DFT results

At the rev-vdW-DF2 level, the band of the scissor of CH2 bonded to C and N (mixed with the antisymmetric deformation of CH3 bonded to C; 2 modes per cell) at the reacting site after the step Si-H* + Hf(NEtMe)4 → Si-Hf(NEtMe)3* + HNEtMe on hydrogen-terminated silicon (111) with one hydrogen atom on every surface atom (slab model with a cell area of 1.2 nm²) (remark: the product may have lower forms) shows an intensity-weighted mean harmonic frequency of 1448 cm⁻¹.